Calculated properties

With perturbation theory (r2SCAN), we obtain for Cu2ZnSiSe2S2 in #7 (temperature: 600, bands: hse06, carriers: electrons, doping: 19) an electronic dielectric constant supplied to AMSET of 7.3.

With hybrid DFT (HSE06), we obtain for Cd2ZnTe2Se in #156 a calculated minimum direct band gap of 1.33 eV.